DFT results

| Formula | Symmetry | Case | Method | Remark | Isotropic hyperfine parameter a for ¹⁷O [MHz] | Electron–nuclear dipolar coupling constant T for ¹⁷O (A∥ = A_iso + 2T) [MHz] | ¹⁷O NQCC [MHz] | Spin-up minus spin-down electron count in the atom's Voronoi cell [electrons] | s-orbital spin population in the atom's PAW sphere [electrons] | l = 1 component of the spin population in the atom's PAW sphere [electrons] |
|---|---|---|---|---|---|---|---|---|---|---|
| cubic boron nitride | F-43m | O-on-N substitution, charge 0, spin 1/2, about Td symmetry, nucleus: O with 4 B at 1.65 Å, part of the defect, 1.65 Å from the atom with the most spin | HSE | this charge is never the stable one; may not be the lowest state of this charge; not fully relaxed; the cell is far too small for this state | -189 | 0.00 | 0.00 | 0.019 | 0.018 | -0.004 |